Simulation summary

[r2SCAN+rVV10] ordered Mg0.5Hg0.5I [R-3m, no. 166]: electric field gradient V_zz at Hg = -0.70 ×10²¹ V/m², η_Q(Hg) = 0.00
[r2SCAN with HSE06 band edges] two-layer pseudowollastonite (CaSiO3), oxygen interstitial (O_i): ε(2+/+) − E_v = 0.42 eV
[r2SCAN+rVV10 shifted to the HSE06 gap] CrSBr [Pmmn]: lowest photon energy with direct absorption coefficient α_dir ≥ 10 μm⁻¹ = 2.29 eV, direct-transition absorption coefficient α(589 nm) = 8.4 per μm
[r2SCAN] Ni2Pd3Au [P4/mmm, no. 123]: electric field gradient V_zz at Au = 2.60 ×10²¹ V/m², η_Q(Au) = 0.00
[r2SCAN] Y2RhIrGa2 [Pmc21]: electric field gradient V_zz at Ir = 10.9 ×10²¹ V/m², η_Q(Ir) = 0.23, magnitude of the Ir quadrupole coupling constant = 216 MHz, max. NQR freq. (Ir) = 109 MHz
[r2SCAN + spin-orbit coupling] BaB2Se6 [Cmce, no. 64]: number density of carriers of each sign without doping at 900 K = 6.4e+14 cm^-3
[r2SCAN] Ir2ZnSi [P4/mmm]: electric field gradient V_zz at Ir = 10.4 ×10²¹ V/m², η_Q(Ir) = 0.00, magnitude of the Ir quadrupole coupling constant = 204 MHz, max. NQR freq. (Ir) = 102 MHz
[r2SCAN with HSE06 band edges] SrLaMgTaO6 [Pc], Ca on La's site, in the growth that favours it most: E_f(q = 0, E_F = E_VBM) = 1.52 eV
[HSE06 + spin-orbit coupling] ordered Ca2Ge0.5Si0.5 [R-3m, no. 166]: Seebeck coefficient along a at zero doping and T = 600 K = -652 μV/K, Seebeck coefficient along a at zero doping and T = 900 K = -442 μV/K, c-axis Seebeck coefficient α_c (undoped, T = 600 K) = -669 μV/K, c-axis Seebeck coefficient α_c (undoped, T = 900 K) = -450 μV/K
[r2SCAN] Sr2Au6ZnSi [R-3m, no. 166]: magnitude of the Au quadrupole coupling constant = 306 MHz, max. NQR freq. (Au) = 156 MHz
[r2SCAN + spin-orbit coupling] Ti4SnSe8 [R-3m, no. 166]: anisotropy constant K = -0.087 MJ/m³, MCA energy = -0.043 meV per magnetic atom
[r2SCAN] Nb8Mn [I4/mmm], neutral Nb vacancy, site 8i at 0.33 0 0, Nb-rich (remark: ends as Mn on Nb's site beside a vacancy of Mn): change in total magnetic moment = -3.2 Bohr magnetons
[r2SCAN+rVV10] C2H6N4O4PRb [Fdd2, no. 43]: one-dimensional rms displacement of Rb atoms at 298 K = 0.138 Å, one-dimensional rms displacement of C atoms at 298 K = 0.115 Å, one-dimensional rms displacement of P atoms at 298 K = 0.107 Å, one-dimensional rms displacement of O atoms at 298 K = 0.133 Å, one-dimensional rms displacement of N atoms at 298 K = 0.135 Å, one-dimensional rms displacement of H atoms at 298 K = 0.178 Å
[r2SCAN + spin-orbit coupling] FeBO3 [P21/c, no. 14]: orbital moment μ_L of Fe for b-axis magnetisation = 0.018 Bohr magnetons, Fe orbital moment for magnetization along [1 0 0.31] = 0.017 Bohr magnetons
[r2SCAN+rVV10] NaLiPb2Br6 [R3]: r.m.s. amplitude of thermal vibration of Na along the c-axis at T = 298 K = 0.176 Å, Na RMS displacement ⊥ c at 298 K = 0.174 Å, r.m.s. amplitude of thermal vibration of Li along the c-axis at T = 298 K = 0.214 Å, Li RMS displacement ⊥ c at 298 K = 0.210 Å, r.m.s. amplitude of thermal vibration of Pb along the c-axis at T = 298 K = 0.170 Å, Pb RMS displacement ⊥ c at 298 K = 0.166 Å
[r2SCAN] UIrSi [Pnma, no. 62], 193Ir Mössbauer spectrum: quadrupole splitting ΔE_Q of Ir = 3.51 mm/s, electric field gradient V_zz at Ir = 22.4 ×10²¹ V/m², η_Q(Ir) = 0.32
[r2SCAN+rVV10 with HSE06 band edges] alpha-TiNBr [Pmmn], S on N's site, in equilibrium with the phases into which the crystal would decompose (remark: further charges may be stable): defect formation energy at mid-gap = 0.35 eV
[HSE06] amorphous W25O75, hydrogen at an interstitial site (H_i), mean over sites (remark: this method failed its lab check; a learned potential made the glass; the carrier often lies away from the defect): ε(+/0) − E_v = 3.42 eV, E_c − ε(+/0) = 0.35 eV, ε(0/-) − E_v = 3.50 eV, E_c − ε(0/-) = 0.26 eV, ε(+/-) − E_v = 3.46 eV, E_c − ε(+/-) = 0.31 eV
[r2SCAN + spin-orbit coupling] Sc3Mn3Ge2Si [P-62m, no. 189]: anisotropy constant K = 0.18 MJ/m³, MCA energy = 0.057 meV per magnetic atom
[r2SCAN with HSE06 band edges] Sr3WO6 [R-3], Cl on O's site, site 18f at 0.03 0.18 0.41, in the growth that favours it most (remark: further charges may be stable): defect formation energy at mid-gap = 0.14 eV
[HSE06 with a spin-orbit shift] BiTeI/InSe van der Waals heterostructure: calculated band gap E_g of InSe = 2.388 eV, calculated band gap E_g of BiTeI = 0.974 eV
[r2SCAN] CsPt(SO4)2 [P-1, no. 2], at 300 K: C_v-weighted anharmonic phonon linewidth as % of frequency = 2.5
[r2SCAN+rVV10 with HSE06 band edges] Bi2OS2(001) [P4/nmm] deposited on AlInP2(001) [P-4m2] [zincblende (100)]: valence band discontinuity ΔE_v (positive if higher in Bi2OS2) = -0.64 eV, conduction band discontinuity ΔE_c (positive if higher in Bi2OS2) = -2.16 eV
[G0W0 and the Bethe-Salpeter equation, for the lowest exciton, which may be dark or indirect] Cs2AgBiCl6 double perovskite, on the r2SCAN+rVV10 structure (remark: estimated for the indirect exciton, with the direct one at 4.06 eV): calculated optical band gap = 3.04 eV; vs observed: band gap = 2.77 eV (double perovskite)
[r2SCAN + spin-orbit coupling] La2Mg2Ni15 [R-3m, no. 166]: anisotropy constant K = 0.27 MJ/m³, MCA energy = 0.028 meV per magnetic atom, magnetic anisotropy field H_K = 2.7 T, hardness parameter κ = 2.34, theoretical maximum energy product = 12 kJ/m³
[r2SCAN+rVV10] Ba5AuAs [P21/m]: magnetization M = 0.00 μ_B/atom
[r2SCAN] Ca6N3Se [P21/m, no. 11]: hole effective mass along [010] = 2.5 m_e, effective hole mass along a direction 19° from the a axis = 15 m_e, hole eff. mass (19° from ab-plane normal) = 24 m_e
[r2SCAN] LaIrAl3 [I4mm]: magnitude of the Ir quadrupole coupling constant = 15.3 MHz, max. NQR freq. (Ir) = 7.67 MHz
[r2SCAN with HSE06 band edges] Ba3Sr4O7 [Immm, no. 71], substitutional lanthanum impurity at the barium site (LaBa), site 2a at 0 0 0 (remark: further charges may be stable): ε(+/0) − E_v = 3.85 eV
[r2SCAN+rVV10] NaAuThTe3 [Cmcm, no. 63]: magnitude of the Au quadrupole coupling constant = 61.3 MHz, max. NQR freq. (Au) = 31.7 MHz
[r2SCAN with HSE06 band edges] Ba2Bi2O7 [Imma, no. 74], substitutional tungsten impurity at the bismuth site (WBi), site 4b at 0 0 0.5, in equilibrium with the phases into which the crystal would decompose (remark: further charges may be stable): E_f(q = +1, E_F = E_VBM) = -0.90 eV
[r2SCAN + spin-orbit coupling] ZrFeAs [Pnma, no. 62]: orbital moment μ_L of Zr for b-axis magnetisation = -0.006 Bohr magnetons, m_orb(Zr) for M ∥ a = -0.008 Bohr magnetons, m_orb(Fe) for M ∥ a = 0.075 Bohr magnetons